With one-shot HSE06 on r²SCAN+rVV10 orbitals and geometries, we obtain for a freestanding (111)-oriented HfO2 thin film 6 cation layers thick, cut from the ferroelectric orthorhombic Pca2_1 phase (polar axis c, with 1 × (OH⁻ added on the positive face and H⁺ added on the negative face), doped with 1 La for Hf and 1 interstitial H per 45 Å² cell, dopants in the outermost cation layer at the polarization's positive face) (remark: the same calculation in r2SCAN+rVV10 missed its lab check; includes a lasting rearrangement of the host) a segregation energy from the film's middle (negative if favorable) of -2.890 eV per La. With one-shot HSE06 on r²SCAN+rVV10 orbitals and geometries, we obtain for a free-standing (101) film of 6 cation layers cut from tetragonal (P42/nmc) Hf0.5Zr0.5O2 (indexed on a 3.6 × 3.6 × 5.2 Å cell, Hf and Zr in alternate planes, with 2 H2O taken up on each face, doped with 2 La for Hf and 1 O vacancy per 45 Å² cell, dopants in the second cation layer at the face with the higher vacuum level before doping) (remark: the same calculation in r2SCAN+rVV10 missed its lab check; the doped film is only metastable with the dopants in the middle) a segregation energy from the film's middle (negative if favorable) of -0.102 eV per La. Calculations on an unsupported 6-cation-layer ZrO2 (101) slab cleaved from the tetragonal P42/nmc phase (indexed on a 3.6 × 3.6 × 5.2 Å cell, with 2 H2O taken up on each face, doped with 2 La for Zr and 1 O vacancy per 45 Å² cell, dopants in the second cation layer) with one-shot HSE06 on r²SCAN+rVV10 orbitals and geometries (remark: the same calculation in r2SCAN+rVV10 missed its lab check; includes a lasting rearrangement of the host) yield a segregation energy from the film's middle (negative if favorable) of -0.222 eV per La.